PBE0-D3(BJ)//ωB97X-D3(BJ) gives the reactant complex of the gas-phase protolysis Cu(acac)2 + HCl → Cu(acac)Cl + Hacac (doublet; Hacac: acetylacetone (enol), acac: acetylacetonate) (remark: not checked against measurements) a relative enthalpy at 298 K (vs. separated reactants) of -34.8 kJ/mol.
r2SCAN-D4//ωB97X-D3(BJ) gives the entrance-channel complex of the gas-phase NbI₅ + AlCl₃ → NbClI₄ + AlCl₂I exchange reaction (singlet state) (remark: not checked against measurements) a relative enthalpy at 298 K (vs. separated reactants) of -56.2 kJ/mol.
PW6B95-D3(BJ)//ωB97X-D3(BJ) gives an intermediate in the gas-phase ligand metathesis In(CH$_{3}$)$_{3}$ + AlH$_{3}$ → InH(CH$_{3}$)$_{2}$ + AlH$_{2}$(CH$_{3}$) (on the singlet surface, new bonds made with the old ones still present) (remark: not checked against measurements) a relative enthalpy at 298 K (vs. separated reactants) of -110.2 kJ/mol.
r2SCAN-D4//ωB97X-D3(BJ) gives the reactant complex of the gas-phase protolysis Pt(acac)2 + CH3OH → Pt(CH3O)(acac) + Hacac (singlet; Hacac: acetylacetone (enol), acac: acetylacetonate) (remark: not checked against measurements) a relative enthalpy at 298 K (vs. separated reactants) of -29.4 kJ/mol.
ωB97M-V//ωB97X-D3(BJ) gives the reactant complex of the gas-phase ligand exchange Ru(Me-amd)2(CO)2 + SiH2Cl2 → Ru(Me-amd)Cl(CO)2 + SiH2ClN(C(CH3)(NCH3))(CH3) (singlet; Me-amd: N,N'-dimethylacetamidinate) (remark: not checked against measurements) a relative enthalpy at 298 K (vs. separated reactants) of -50.1 kJ/mol.
PW6B95-D3(BJ)//ωB97X-D3(BJ) predicts that the reactant complex of the gas-phase insertion WH2Cp2 + SiH2 → WH(SiH3)Cp2 (singlet) (remark: not checked against measurements) has a relative enthalpy at 298 K (vs. separated reactants) of -111.1 kJ/mol.
r2SCAN-D4//ωB97X-D3(BJ) predicts that the reactant complex of the gas-phase reaction Zr(N(CH3)2)4 + SiH(NH2)3 → ZrH(N(CH3)2)3 + Si(NH2)3(N(CH3)2) (singlet; second reactant: a molecular model of a hydride on nitride; surface modeled: silicon nitride) (remark: not checked against measurements) has a relative enthalpy at 298 K (vs. separated reactants) of -47.6 kJ/mol.
PBE0-D3(BJ)//ωB97X-D3(BJ) gives the reactant complex of the gas-phase ligand exchange HfCl4 + Zn(C2H5)2 → Hf(C2H5)Cl3 + Zn(C2H5)Cl (singlet) (remark: not checked against measurements) a relative enthalpy at 298 K (vs. separated reactants) of -26.6 kJ/mol.
PW6B95-D3(BJ)//ωB97X-D3(BJ) predicts that the encounter complex for gas-phase conversion of RhF$_{6}$ and SiH$_{2}$Cl$_{2}$ into RhHF$_{5}$ and SiHCl$_{2}$F by ligand exchange (S = 3/2) (remark: not checked against measurements) has a relative enthalpy at 298 K (vs. separated reactants) of -8.0 kJ/mol.
PW6B95-D3(BJ)//ωB97X-D3(BJ) predicts that the precursor complex for gas-phase conversion of CH$_{3}$CH$_{2}$OH and Si(NH$_{2}$)(OSiH$_{3}$)$_{3}$ into NH$_{3}$ and Si(OSiH$_{3}$)$_{3}$(OCH$_{2}$CH$_{3}$) (singlet; second reactant: a molecular model of an amino group on oxide; surface modeled: silicon oxynitride) (remark: not checked against measurements) has a relative enthalpy at 298 K (vs. separated reactants) of -32.9 kJ/mol.
r2SCAN-D4//ωB97X-D3(BJ) gives the encounter complex for gas-phase conversion of MoF$_{6}$ and AlH$_{3}$ into MoHF$_{5}$ and AlH$_{2}$F by ligand exchange (multiplicity: singlet) (remark: not checked against measurements) a relative enthalpy at 298 K (vs. separated reactants) of -30.0 kJ/mol.
ωB97M-V//ωB97X-D3(BJ) gives the encounter complex for gas-phase conversion of ZnCl$_{2}$ and AlH(CH$_{3}$)$_{2}$ into ZnHCl and Al(CH$_{3}$)$_{2}$Cl by ligand exchange (multiplicity: singlet) (remark: not checked against measurements) a relative enthalpy at 298 K (vs. separated reactants) of -90.7 kJ/mol.
r2SCAN-D4//ωB97X-D3(BJ) predicts that the product-complex minimum on the gas-phase potential energy surface for the protolysis MoOF$_{4}$ + HI → MoOF$_{3}$I + HF (multiplicity: singlet) (remark: not checked against measurements) has a relative enthalpy at 298 K (vs. separated reactants) of -2.2 kJ/mol.
PW6B95-D3(BJ)//ωB97X-D3(BJ) predicts that the precursor complex for gas-phase conversion of Al(CH$_{3}$)$_{3}$ and SiH(NH$_{2}$)$_{3}$ into AlH(CH$_{3}$)$_{2}$ and Si(CH$_{3}$)(NH$_{2}$)$_{3}$ (singlet; second reactant: a molecular model of a hydride on nitride; surface modeled: silicon nitride) (remark: not checked against measurements) has a relative enthalpy at 298 K (vs. separated reactants) of -95.2 kJ/mol.
ωB97M-V//ωB97X-D3(BJ) gives the product complex of the gas-phase ligand exchange NbBr5 + AlH3 → NbHBr4 + AlH2Br (singlet) (remark: not checked against measurements) a relative enthalpy at 298 K (vs. separated reactants) of -188.6 kJ/mol.
ωB97M-V//ωB97X-D3(BJ) predicts that the reactant complex of the gas-phase reaction Si(CH3)3(N(CH3)2) + SiF(OH)(OSiH3)2 → Si(CH3)3(OSiF(OSiH3)2) + HN(CH3)2 (singlet; second reactant: a molecular model of a silanol beside a fluoride; surface modeled: silica) (remark: not checked against measurements) has a relative enthalpy at 298 K (vs. separated reactants) of -49.9 kJ/mol.
PBE0-D3(BJ)//ωB97X-D3(BJ) predicts that an intermediate of the gas-phase ligand exchange MoHCp(CO)3 + AlH3 → MoH2(CO)3 + AlH2Cp (on the singlet surface, new bonds made with the old ones still present) (remark: not checked against measurements) has a relative enthalpy at 298 K (vs. separated reactants) of -22.8 kJ/mol.
r2SCAN-D4//ωB97X-D3(BJ) gives the product complex of the gas-phase protolysis Cu(iPr-amd) + HCl → CuCl + HiPr-amd (singlet; HiPr-amd: N,N'-diisopropylacetamidine, iPr-amd: N,N'-diisopropylacetamidinate) (remark: not checked against measurements) a relative enthalpy at 298 K (vs. separated reactants) of -294.4 kJ/mol.
PW6B95-D3(BJ)//ωB97X-D3(BJ) predicts that the reactant complex of the gas-phase ligand exchange MoF6 + AlCl3 → MoClF5 + AlCl2F (singlet) (remark: not checked against measurements) has a relative enthalpy at 298 K (vs. separated reactants) of -43.3 kJ/mol.
PBE0-D3(BJ)//ωB97X-D3(BJ) gives the product adduct in the gas-phase ligand-exchange reaction of SiF$_{4}$ with Al(CH$_{3}$)$_{3}$ to give SiF$_{3}$CH$_{3}$ and Al(CH$_{3}$)$_{2}$F (multiplicity: singlet) (remark: not checked against measurements) a relative enthalpy at 298 K (vs. separated reactants) of -112.7 kJ/mol.
r2SCAN-D4//ωB97X-D3(BJ) predicts that the pre-reactive complex for the oxidative addition reaction RhCl(CO) + Si$_{2}$H$_{6}$ → Rh(SiH$_{3}$)$_{2}$Cl(CO) in the gas phase (total spin 1) (remark: not checked against measurements) has a relative enthalpy at 298 K (vs. separated reactants) of -81.8 kJ/mol.
ωB97M-V//ωB97X-D3(BJ) predicts that the reactant complex of the gas-phase reaction Ru(tmm)(CO)2 + SiH3NHSiH3 → RuH(N(SiH3)2)(tmm)(CO)2 (singlet; second reactant: a molecular model of an imide bridge; surface modeled: silicon nitride; tmm: trimethylenemethane) (remark: not checked against measurements) has a relative enthalpy at 298 K (vs. separated reactants) of -122.2 kJ/mol.
ωB97M-V//ωB97X-D3(BJ) gives the pre-reaction complex of the gas-phase ligand exchange SnCl$_{4}$ + SiH$_{3}$N(CH$_{3}$)$_{2}$ → Sn(N(CH$_{3}$)$_{2}$)Cl$_{3}$ + SiH$_{3}$Cl (multiplicity: singlet) (remark: not checked against measurements) a relative enthalpy at 298 K (vs. separated reactants) of -48.0 kJ/mol.
PW6B95-D3(BJ)//ωB97X-D3(BJ) predicts that the precursor complex in the gas-phase formation of Si(OSiH$_{3}$)$_{3}$(NHSiCl$_{2}$(CH$_{2}$CH$_{2}$CH$_{3}$)) and HCl from SiCl$_{3}$(CH$_{2}$CH$_{2}$CH$_{3}$) and Si(NH$_{2}$)(OSiH$_{3}$)$_{3}$ (singlet; second reactant: a molecular model of an amino group on oxide; surface modeled: silicon oxynitride) (remark: not checked against measurements) has a relative enthalpy at 298 K (vs. separated reactants) of -27.9 kJ/mol.